{"compound": "trigonal Au1 Pt2", "space_group": "P-3m1", "system": "197Au Mössbauer spectrum", "method": "r²SCAN", "quadrupole splitting (QS) at the Au site [mm/s]": -0.22, "Au-site Vzz [×10²¹ V/m²]": -2.04, "quadrupole asymmetry parameter for gold": 0.00}